At the harmonic transition-state theory on RPBE//rev-vdW-DF2 level, *MoOCl4 → *MoCl4 + *O on CO*-precovered Mo(321), 7.2 CO* nm⁻² (cell cross-section 1.11 nm^2) (remark: the saddle has no imaginary mode on a rigid slab; the layer rearranges into a higher form than its reference, and a lower one may exist; any barrier to entering the layer is left out; may be too fast, as any rise to the separated fragments isn't counted; further bonds break past the saddle) shows a log10 of the reaction probability per collision from the gas (300 °C, if the layer doesn't block it) of 0.0.
At the harmonic transition-state theory on RPBE//rev-vdW-DF2 level, the reaction Ru(cymene)(chd)* → Ru(cymene)* + chd* on Ru(0001) precovered with 5.7 CO per nm² (1.59 nm² cell, chd: 1,3-cyclohexadiene, cymene: p-cymene) (remark: the barrier may be too high, as the path starts above the reactants' lowest state; the path may rise further; any barrier to entering the layer is left out; only an estimate, as no saddle converged; may be too fast, as any rise to the separated fragments isn't counted) shows a log10 of the reaction probability per collision from the gas (300 °C, if the layer doesn't block it) of -37.5.